Calculated properties

| Formula | Symmetry | Case | Functional | Result |
|---|---|---|---|---|
| Sr2ScNbO6 | R-3 | - | DFT-PBEsol | volume 12.9 A^3/atom |
| GeSiCSn | Cc | - | DFT (LDA) | volume 17.3 A^3/atom |
| CuAuGa2S4 | I-4 | - | DFT-PBEsol | lowest ω_opt(Γ) (< 0 if imaginary) 27.05 cm⁻¹ |
| TeSe2 | R-3m | +1.5% uniaxial strain along [1-100] | r2SCAN+D3(BJ) | E(ε) − E(0) 1.319 meV atom⁻¹; stress along the uniaxial loading direction (positive for tension) 1.042 GPa |